First-principles data

(010)-oriented S3SnZr surface in Pnma, #62, 7.4-Å-thick slab by GGA-PBEsol => E_vac − E_VBM 5.90 eV
(001)-oriented IO4Rb surface in I4_1/a, #88, 6.5-Å-thick slab by HSE06 hybrid DFT => E_vac − E_VBM 8.93 eV
(101)-oriented tetragonal yttrium niobate surface, 4.7-Å-thick slab by r2SCAN meta-GGA => E_vac − E_VBM 5.98 eV
(100)-oriented BaBiFS2 surface in P4/nmm, #129, 8.4-Å-thick slab by GGA-PBEsol => E_vac − E_VBM 5.08 eV
(100)-oriented NNbO2Sr surface in I4cm, #108, 11.1-Å-thick slab by HSE06 hybrid DFT => E_vac − E_VBM 5.71 eV
(010)-oriented N2S2SeY4 surface in C2/m, #12, 3.8-Å-thick slab by GGA-PBEsol => E_vac − E_VBM 5.49 eV
(010)-oriented cadmium metastannate surface in P2_1/m, #11, 8.1-Å-thick slab by SG4 => E_vac − E_VBM 5.59 eV
(11-20)-oriented CuOSSc surface in R-3m, #166, 3.6-Å-thick slab by r2SCAN+rVV10 => E_vac − E_VBM 5.01 eV
PtS6SnTi in R3, #146, two-dimensional structure, N = 2 layers by mTASK (remark: doubtful: the cells may differ in a second way, such as a distortion that only some of them made, so their differences needn't come from the stated change) => E_vac − E_VBM 6.81 eV
Rb2AuCuTe2, (100) film, about 8 Å thick (on the ordered crystal's own axes), with Cs for the outermost Rb by HISS => E_vac − E_VBM 3.97 eV
(100)-oriented HfMg2O4 surface in C2/m, #12, 21.1-Å-thick slab by r2SCAN+rVV10 => E_vac − E_VBM 6.61 eV
(11-20)-oriented CdPb2SeTe2 surface in P3m1, #156, 6.6-Å-thick slab by HSE06 hybrid DFT => E_vac − E_VBM 5.19 eV
rock-salt NaCl in Fm-3m, (001) surface, 5.6 Å film by MS2 => E_vac − E_VBM 7.12 eV; vs experiment: NaCl (Fm-3m): ionisation energy = 9 eV
(11-20)-oriented silver gallium telluride surface in R3m, #160, 6.7-Å-thick slab by GGA-PBEsol => E_vac − E_VBM 5.03 eV
(010)-oriented CdInLiSe3 surface in Cm, #8, 6.3-Å-thick slab by r2SCAN meta-GGA => E_vac − E_VBM 5.99 eV
Sr3SiO in Pnma, (001) surface, 7.0 Å film by r2SCAN+D4 => E_vac − E_VBM 1.99 eV
Cd3Se2Te in Imm2, (010) surface, 19.8 Å film by HISS => E_vac − E_VBM 6.12 eV
CdI4Pb in C2/m, #12, two-dimensional structure, N = 2 layers by SCAN+rVV10 => E_vac − E_VBM 6.40 eV
Be2Zn3SSe4 in I-4m2, (100) surface, 7.6 Å film by HISS => E_vac − E_VBM 6.54 eV
(001)-oriented B2C2Mg surface in Pnnm, #58, 5.5-Å-thick slab by HSE06 hybrid DFT => E_vac − E_VBM 5.47 eV
titanium trisulfide, Ti_{S}^{×} defect (3-fold site) in a sheet, supercell size: 32 atoms by r2SCAN meta-GGA (remark: doubtful) => E_vac − E_VBM 5.04 eV
BeAg2SnS4 in I-42m, (100) surface, 13.1 Å film by HSE06 hybrid DFT => E_vac − E_VBM 5.84 eV
In2Ga4Te3Se3 in Cm, sheet, 2 layers by rMS-RPBEl (remark: doubtful) => E_vac − E_VBM 5.27 eV
(11-20)-oriented HgO2Zn surface in R-3m, #166, 8.0-Å-thick slab by DFT-LDA => E_vac − E_VBM 5.79 eV
HfPtSe3Te in C2/m, sheet, 1 layer by HSE06+D3(BJ) (remark: doubtful) => E_vac − E_VBM 5.09 eV
(001)-oriented indium oxide surface in C2/m, #12, 6.6-Å-thick slab by GGA-PBEsol => E_vac − E_VBM 6.70 eV; vs experiment: In2O3 (Ia-3): ionisation energy = 8.15 eV
Sc3BiS6 in P21/m, (010) surface, 7.5 Å film by TM => E_vac − E_VBM 5.86 eV
(110)-oriented GePb4Te5 surface in I4, #79, 14.2-Å-thick slab by HSEsol => E_vac − E_VBM 4.85 eV
(11-20)-oriented H2HfTe surface in R3m, #160, 7.1-Å-thick slab by HSE06 hybrid DFT => E_vac − E_VBM 5.33 eV
Al3PAs2 in Cmc21, (010) surface, 10.3 Å film by r2SCAN meta-GGA => E_vac − E_VBM 5.70 eV
(11-20)-oriented AcSe2Tl surface in R-3m, #166, 9.0-Å-thick slab by sX-LDA => E_vac − E_VBM 4.69 eV
(11-20)-oriented NaSe2Sm surface in R-3m, #166, 4.2-Å-thick slab by r2SCAN meta-GGA => E_vac − E_VBM 5.34 eV